{"formula": "the second transition state in the aqueous cleavage of the Al-O bond of Al(OH)2(H2O)-OAl(OH)2(H2O) (a cluster model of Al2O3) by H2PO4⁻", "case": "3 further explicit waters, etchant at 1 mol/L, a path on which the metal first binds the new group; at this point: Al-O breaks", "xc": "ωB97M-V/SMD//B3LYP-D4", "Wiberg bond index (WBI) for the Al-O bond to the departing group": 0.11}